## TiNbAl6 (Cmmm), -0.5% uniaxial strain along [100]
DFT (PBE) results
longest distance from Nb to its first shell of neighbours: 2.894 Å
mean transverse strain: 0.057 %

## NbVN2 (Pmm2)
DFT (PBEsol) results
longest distance from Nb to its first shell of neighbours: 2.236 Å

## TaNbP2 (Imm2, #44), biaxial ε_∥ = +1%, (010) plane
DFT (LDA) results
longest distance from Nb to its first shell of neighbours: 2.519 Å
strain normal to the (010) plane: -0.862 %

## TaNbCN (Cm), -1.2% uniaxial strain along [100]
DFT (PBE) results
longest distance from Nb to its first shell of neighbours: 2.276 Å
mean transverse strain: 0.344 %

## TaNb2C3 (Immm, #71)
DFT (PBE) results
longest distance from Nb to its first shell of neighbours: 2.251 Å

## NbTa3P4 (Pm, #6), [100] axis strained uniaxially by -1.2%
DFT (PBE) results
longest distance from Nb to its first shell of neighbours: 2.695 Å
mean transverse strain: 0.353 %

## VNbO4 (Pc), -0.8% biaxial strain in the (001) plane
DFT (PBEsol) results
longest distance from Nb to its first shell of neighbours: 2.062 Å
strain normal to the (001) plane: 0.746 %

## NbTi3O8 (C2/m, #12), biaxial ε_∥ = -2.4%, (100) plane
DFT (r2SCAN) results
longest distance from Nb to its first shell of neighbours: 2.003 Å
strain normal to the (100) plane: 2.904 %

## TaNbN2 (P2/m, #10), at 3 gigapascals
DFT (LDA) results
longest distance from Nb to its first shell of neighbours: 2.218 Å
change in volume: -0.823 %

## NbV2In (Ama2)
DFT (PBE) results
longest distance from Nb to its first shell of neighbours: 3.098 Å

## TaNbAsP (Imm2, #44), biaxial ε_∥ = +0.75%, (001) plane
DFT (r2SCAN) results
longest distance from Nb to its first shell of neighbours: 2.622 Å
strain normal to the (001) plane: -0.683 %

## La2TaNbO8 (P2, #3), [001] axis strained uniaxially by -0.5%
DFT (PBEsol) results
longest distance from Nb to its first shell of neighbours: 2.226 Å
mean transverse strain: 0.174 %

## TaNbO4 (Pmmm, #47), [010] axis strained uniaxially by -0.5%
DFT (r2SCAN) results
longest distance from Nb to its first shell of neighbours: 2.100 Å
mean transverse strain: 0.117 %

## Ta2NbWO8 (C2/m, #12), biaxial ε_∥ = +2.4%, (001) plane
DFT (PBE) results
longest distance from Nb to its first shell of neighbours: 2.117 Å
strain normal to the (001) plane: -2.982 %

## Ta3Nb3Ga2 (Pmm2, #25), [100] axis strained uniaxially by -3%
DFT (PBEsol) results
longest distance from Nb to its first shell of neighbours: 3.184 Å
mean transverse strain: 0.876 %

## NbWGe2Si2 (Cm, #8), biaxial ε_∥ = +2%, (001) plane
DFT (PBEsol) results
longest distance from Nb to its first shell of neighbours: 2.829 Å
strain normal to the (001) plane: -1.213 %